First-principles data

At the transition-state theory on r²SCAN+rVV10 level, MoO2Cl2 adsorbed on a full inhibitor layer of 1,3-dimethylimidazol-2-ylidene (bound by IMe → C5H7N2* + ½ H2; 2.6 per nm²), less one molecule per cell, on bare Mo(110) (1.54 nm² cell) (remark: not checked against measurements; its electronic state is in doubt; with estimated vibrations) shows an Ea(molecular desorption, 400 °C) in the Arrhenius rate law of 5.19 eV, a log₁₀ of the Arrhenius prefactor for desorption of the intact molecule, in s⁻¹, at 400 °C of 18.2, a log10 of the molecular desorption rate constant in s⁻¹ at 250 °C of -31.9, a log10 of the molecular desorption rate constant in s⁻¹ at 400 °C of -20.7 and a log10 of the molecular desorption rate constant in s⁻¹ at 550 °C of -13.6. According to r²SCAN-D4/SMD//B3LYP-D4 with 12 explicit outer waters, the aqueous ligand exchange reaction [Sn(OH)₆]²⁻ + C₂H₄O₂ → [Sn(C₂H₃O₂)(OH)₅]²⁻ + H₂O (ligand, in any protonation state: acetate) (remark: not checked against measurements, and ωB97M-V/SMD's mean absolute error on binding constants is 1.8 log units) has a base-10 logarithm of the equilibrium constant at 25 °C of 4.0.